Simulation summary

a free-standing (001) film of 6 cation layers cut from polar orthorhombic (Pca21) HfO2, polar axis c, 1×2 cell, with 2 × (OH⁻ added on the positive face and H⁺ added on the negative face), doped with 1 Si for Hf per 52 Å² cell, dopants in the outermost cation layer at the polarization's negative face / PBEsol on r2SCAN+rVV10 geometries (remark: not checked against measurements; includes a lasting rearrangement of the host) / Si incorporation energy with uptake of α-cristobalite SiO2 and release of monoclinic HfO2 -0.808 eV per Si